DFT results

formula & symmetry & method & result & experimental value \\
\hline
LiB2H7 & C2 & GGA-PBE & average volume per atom 10 Å3/atom & - \\
face-centered cubic iridium & - & r²SCAN & computed band-gap energy 0.0 eV & band gap = 0 eV (fcc, a metal, no gap) \\
InSiI5 & P21/m & r2SCAN+rVV10 & formation energy per atom -0.5 eV per atom & - \\
ammonium bromide & P4/nmm & GGA-PBE & total magnetic moment per atom 0.0 μ_B/atom & - \\
Sc2TiNi2Si3 (scandium titanium nickel silicide) & Cmcm & GGA-PBE & bulk elastic modulus 132 GPa & - \\
GdCo2Si2 (gadolinium cobalt silicide) & I4/mmm & r²SCAN & bulk elastic modulus 150 GPa & - \\
Np3Ir2Ga9 & C2/m & r²SCAN & formation energy per atom -0.6 eV per atom & - \\
CsCoO2 (cesium cobalt oxide) & I41/amd & r2SCAN+U & average volume per atom 19 Å3/atom & - \\